[PBEsol with a finer k-mesh on r2SCAN+rVV10 geometries] short-circuited CoSi2(001)/Hf0.5Zr0.5O2(001)/CoSi2(001) capacitor with a ferroelectric Pca2_1 film and Si-terminated electrodes, 8 cation planes thick, ordered alloy, fluorite-type CoSi2 strained to fit the film, abrupt single-domain model, polarization counted from cubic fluorite, with 1/2 O removed and 1/2 F added for each outermost cation at its top interface, polarized away from the top interface (remark: not checked against measurements; the electrode is strained by up to 5.1%; includes any change in the interface's reconstruction): energy change from the stoichiometric interface (relative to O2 and F2 at 0 K, uncorrected) = 0.62 eV per O replaced
[PBEsol with a finer k-mesh on r2SCAN+rVV10 geometries] a shorted capacitor of polar (Pca21) ZrO2 (001) between Ti-ended TiN(111) electrodes, 8 cation planes thick, rock-salt TiN strained to fit the film, abrupt single-domain model, polarization counted from cubic fluorite, with 1/2 O removed and 1/2 F added for each outermost cation at its top interface, polarized away from the top interface (remark: not checked against measurements; includes any change in the interface's reconstruction): energy change from the stoichiometric interface (relative to O2 and F2 at 0 K, uncorrected) = 0.94 eV per O replaced